the fcc Cu(111) / about 10 Å of melt-quenched Ta3SiN2 / fcc Cu(111) junction (the lowest in energy of 3 small samples, listed from the bottom up, close-packed rows parallel, the two leads twinned) was studied in RPBE (remark: the same calculation in r2SCAN missed its lab check; a learned potential made the glass), where its W_sep (rigid) at the weakest rigid cut equals 2.13 J/m^2, its relaxed W_sep, weakest rigid-cut plane equals 1.66 J/m^2, its unrelaxed work of separation of the lower Cu/Ta3SiN2 interface equals 2.13 J/m^2 and its rigid W_sep between the Ta3SiN2 and the upper Cu equals 2.54 J/m^2.
Within r2SCAN, cleavage on the (10-11) plane of trigonal SiO2 (P3121) (α-quartz structure, a corrugated cut whose sides interlock by 0.76 Å, with O outermost on both sides) (remark: not checked against measurements; the electronic state may change as the cut opens; this cut was chosen for its relaxed work, and a flat one may break fewer bonds; the indices depend on the axes' setting, which may be turned 180° about c from the usual one) is found to have an unrelaxed work of separation (both surfaces combined) of 6.11 J/m^2, an opening displacement at peak traction of 0.53 Å and an unrelaxed cleavage energy per broken bond of 6.45 eV.
Within PBEsol, the CsCl-type RuAl(110) / about 10 Å of melt-quenched TiN / CsCl-type RuAl(110) junction (the lowest in energy of 3 small samples, listed from the bottom up, close-packed rows parallel) (remark: the same calculation in r2SCAN missed its lab check; a learned potential made the glass) is found to have a W_sep (rigid) at the weakest rigid cut of 4.47 J/m^2, a relaxed W_sep, weakest rigid-cut plane of 2.93 J/m^2, a rigid work of separation (between the lower RuAl and the TiN) of 4.46 J/m² and a rigid work of separation (between the TiN and the upper RuAl) of 4.47 J/m².
Within r2SCAN, the Mo/W2C/Mo sandwich with bcc (110) leads and ~10 Å of melt-quenched W2C (the lowest in energy of 3 small samples, listed from the bottom up, close-packed rows parallel) (remark: this method missed its lab check; a learned potential made the glass; the film has reacted with the leads) is found to have a W_sep (rigid) at the weakest rigid cut of 5.83 J/m^2, a relaxed W_sep, weakest rigid-cut plane of 4.77 J/m^2, an unrelaxed work of separation of the lower Mo/W2C interface of 6.76 J/m^2 and a rigid W_sep between the W2C and the upper Mo of 6.66 J/m^2.
the hcp Ru(0001) / about 7 Å of melt-quenched RuO2 / hcp Ru(0001) junction (the lowest in energy of 3 small samples, listed from the bottom up, close-packed rows parallel) was studied in r2SCAN (remark: this method missed its lab check; a learned potential made the glass; the film has reacted with the leads), where its W_sep (rigid) at the weakest rigid cut equals 2.57 J/m^2, its relaxed W_sep, weakest rigid-cut plane equals 1.78 J/m^2, its unrelaxed work of separation of the lower Ru/RuO2 interface equals 5.19 J/m^2 and its rigid W_sep between the RuO2 and the upper Ru equals 5.26 J/m^2.
the W/TaN/W sandwich with bcc (110) leads and ~10 Å of melt-quenched TaN (the lowest in energy of 3 small samples, listed from the bottom up, close-packed rows parallel) was studied in PBEsol (remark: the same calculation in r2SCAN missed its lab check; a learned potential made the glass), where its W_sep (rigid) at the weakest rigid cut equals 5.38 J/m^2, its relaxed W_sep, weakest rigid-cut plane equals 3.64 J/m^2, its unrelaxed work of separation of the lower W/TaN interface equals 5.97 J/m^2 and its rigid W_sep between the TaN and the upper W equals 5.99 J/m^2.
Cleavage on the (01-12) plane of hexagonal AlN (P63mc) (wurtzite structure, a corrugated cut whose sides interlock by 0.61 Å, with N outermost on both sides) was studied in PBEsol on rescaled r2SCAN geometries (remark: not checked against measurements; may depend on the slab's thickness; this cut was chosen for its relaxed work, and a flat one may break fewer bonds), where its unrelaxed work of separation (both surfaces combined) equals 8.76 J/m^2.
the Mo/MoO2/Mo sandwich with bcc (110) leads and ~14 Å of melt-quenched MoO2 (the lowest in energy of 3 small samples, listed from the bottom up, close-packed rows parallel) was studied in PBEsol (remark: the same calculation in r2SCAN missed its lab check; a learned potential made the glass), where its W_sep (rigid) at the weakest rigid cut equals 2.61 J/m^2, its relaxed W_sep, weakest rigid-cut plane equals 1.21 J/m^2, its unrelaxed work of separation of the lower Mo/MoO2 interface equals 11.15 J/m^2 and its rigid W_sep between the MoO2 and the upper Mo equals 7.02 J/m^2.